Simulation summary

brownmillerite-type In2O5Sr2 / HSE / calculated VBM–CBM gap 2.31 eV